DFT results

| formula | symmetry | functional | electronic density of states near the Fermi level (within about 0.2 eV) [states/eV per atom] | mean Fermi speed [10⁵ m/s] |
|---|---|---|---|---|
| InZrSeS | R3m, no. 160 | optB88-vdW | 0.508 | 4.307 |